{"compound": "fluorinated α-Al2O3(0001) with 10.2 F/nm²", "system": "reaction Al* + F* + H2(g) → AlH* + HF(g) at a top Al atom (originally bonded to 3 F and 3 O), after surface restructuring, in a cell of 1.37 nm²", "method": "HSE06-D3(BJ)//r2SCAN+rVV10", "remark": "not checked against measurements; a state may be metastable; the starting site has a lower form; the surface has many rebuilt forms, and lower ones may exist", "reaction energy of the ligand's uptake [eV]": 1.64}